r2SCAN run on Rb2Ni2CoS4 (space group Fmmm) finished: average QTAIM charge of Rb = 0.82 e, average QTAIM charge of Ni = 0.47 e, average QTAIM charge of Co = 0.61 e, average QTAIM charge of S = -0.80 e
r2SCAN run on Ca2Ga3Si (space group Pmm2) finished: average QTAIM charge of Ca = 1.40 e, average QTAIM charge of Ga = -0.62 e, average QTAIM charge of Si = -0.93 e
r2SCAN+rVV10 run on MgAl₂H₈ (magnesium aluminum hydride) (space group No. 164) finished: average QTAIM charge of Mg = 1.69 e, average QTAIM charge of Al = 2.31 e, average QTAIM charge of H = -0.79 e
r2SCAN run on Sr₂YBiO₆ (strontium yttrium bismuth oxide) (space group No. 201) finished: average QTAIM charge of Sr = 1.64 e, average QTAIM charge of Y = 2.21 e, average QTAIM charge of Bi = 2.62 e, average QTAIM charge of O = -1.35 e
r2SCAN run on beta-CdP₂ finished: average QTAIM charge of Cd = 0.64 e, average QTAIM charge of P = -0.32 e
r2SCAN run on La₃Zn₂Si₄ (lanthanum zinc silicide) (space group No. 12) finished: average QTAIM charge of La = 1.42 e, average QTAIM charge of Zn = -0.41 e, average QTAIM charge of Si = -0.86 e
r2SCAN+rVV10 run on GaS (gallium sulfide) (space group No. 187) finished: average QTAIM charge of Ga = 0.88 e, average QTAIM charge of S = -0.88 e
r2SCAN run on intermetallic Sc₄Ru₂PdGa (space group No. 166) finished: average QTAIM charge of Sc = 1.52 e, average QTAIM charge of Ru = -1.76 e, average QTAIM charge of Pd = -1.53 e, average QTAIM charge of Ga = -1.03 e
r2SCAN run on Sc2Pt2Ga3Al (space group Cm) finished: average QTAIM charge of Sc = 1.61 e, average QTAIM charge of Pt = -2.29 e, average QTAIM charge of Ga = -0.08 e, average QTAIM charge of Al = 1.59 e
r2SCAN+rVV10 run on AtCl₄Tl₅ (space group No. 12) finished: average QTAIM charge of Tl = 0.68 e, average QTAIM charge of At = -0.49 e, average QTAIM charge of Cl = -0.73 e
r2SCAN+rVV10 run on Cl₄F₂TcTl₂ (space group No. 12) finished: average QTAIM charge of Tl = 0.82 e, average QTAIM charge of Tc = 1.96 e, average QTAIM charge of Cl = -0.56 e, average QTAIM charge of F = -0.69 e
r2SCAN+U run on Ca2MgFeO6 (space group C2/m) finished: average QTAIM charge of Ca = 1.62 e, average QTAIM charge of Mg = 1.76 e, average QTAIM charge of Fe = 2.03 e, average QTAIM charge of O = -1.17 e
r2SCAN run on PtRhTe₂ (platinum rhodium telluride) (space group No. 38) finished: average QTAIM charge of Pt = -0.52 e, average QTAIM charge of Rh = -0.19 e, average QTAIM charge of Te = 0.36 e
r2SCAN+rVV10 run on HoAl₃Cl₁₂ (holmium aluminum chloride) (space group No. 151) finished: average QTAIM charge of Ho = 2.14 e, average QTAIM charge of Al = 2.46 e, average QTAIM charge of Cl = -0.79 e
r2SCAN run on La2Au3In (space group Fmmm) finished: average QTAIM charge of La = 1.57 e, average QTAIM charge of Au = -1.01 e, average QTAIM charge of In = -0.11 e
r2SCAN+rVV10 run on Cu₂GeInTe₄ (space group No. 121) finished: average QTAIM charge of Cu = 0.21 e, average QTAIM charge of In = 0.77 e, average QTAIM charge of Ge = 0.41 e, average QTAIM charge of Te = -0.40 e
r2SCAN run on intermetallic ZrCuIn (space group No. 63) finished: average QTAIM charge of Zr = 1.17 e, average QTAIM charge of Cu = -0.72 e, average QTAIM charge of In = -0.45 e
r2SCAN run on NbCrGe (niobium chromium germanide) (space group No. 189) finished: average QTAIM charge of Nb = 0.89 e, average QTAIM charge of Cr = 0.45 e, average QTAIM charge of Ge = -1.34 e
r2SCAN run on WFe14Si (space group Cmmm) finished: average QTAIM charge of W = 0.24 e, average QTAIM charge of Fe = 0.01 e, average QTAIM charge of Si = -0.36 e
r2SCAN run on intermetallic Mg₂ZnIn (space group No. 123) finished: average QTAIM charge of Mg = 1.48 e, average QTAIM charge of Zn = -1.81 e, average QTAIM charge of In = -1.16 e
r2SCAN run on intermetallic Pd₂CuAl (space group No. 123) finished: average QTAIM charge of Pd = -0.95 e, average QTAIM charge of Cu = 0.09 e, average QTAIM charge of Al = 1.82 e
r2SCAN run on intermetallic Sr₃Pd₈Cu (space group No. 160) finished: average QTAIM charge of Sr = 1.35 e, average QTAIM charge of Pd = -0.52 e, average QTAIM charge of Cu = 0.09 e
r2SCAN+rVV10 run on Na₃Pa₂PuTe₆ (sodium protactinium plutonium telluride) (space group No. 12) finished: average QTAIM charge of Na = 0.85 e, average QTAIM charge of Pa = 1.78 e, average QTAIM charge of Pu = 1.44 e, average QTAIM charge of Te = -1.26 e
r2SCAN+rVV10 run on Fe2RhSe4 (space group C2/m) finished: average QTAIM charge of Fe = 0.83 e, average QTAIM charge of Rh = 0.26 e, average QTAIM charge of Se = -0.48 e
r2SCAN run on HfReSi₂ (hafnium rhenium silicide) (space group No. 55) finished: average QTAIM charge of Hf = 1.62 e, average QTAIM charge of Re = -0.93 e, average QTAIM charge of Si = -0.34 e
r2SCAN run on Na3Ca3InP4 (space group P63mc) finished: average QTAIM charge of Na = 0.81 e, average QTAIM charge of Ca = 1.43 e, average QTAIM charge of In = 0.66 e, average QTAIM charge of P = -1.85 e
r2SCAN run on KNO₃ phase II finished: average QTAIM charge of K = 0.90 e, average QTAIM charge of N = 0.87 e, average QTAIM charge of O = -0.59 e
r2SCAN run on Sc₆GaP₂ (scandium gallium phosphide) (space group No. 71) finished: average QTAIM charge of Sc = 1.08 e, average QTAIM charge of Ga = -2.23 e, average QTAIM charge of P = -2.12 e
r2SCAN+rVV10 run on AsTe₄V (space group No. 12) finished: average QTAIM charge of V = 1.14 e, average QTAIM charge of As = 0.12 e, average QTAIM charge of Te = -0.32 e
r2SCAN+rVV10 run on Ba₃Sb₂ (barium antimonide) (space group No. 164) finished: average QTAIM charge of Ba = 1.26 e, average QTAIM charge of Sb = -1.89 e
r2SCAN run on intermetallic TiPdZn (space group No. 129) finished: average QTAIM charge of Ti = 0.87 e, average QTAIM charge of Pd = -1.06 e, average QTAIM charge of Zn = 0.23 e
r2SCAN run on SrCaCuSi₃ (strontium calcium copper silicide) (space group No. 69) finished: average QTAIM charge of Sr = 1.37 e, average QTAIM charge of Ca = 1.41 e, average QTAIM charge of Cu = -0.54 e, average QTAIM charge of Si = -0.75 e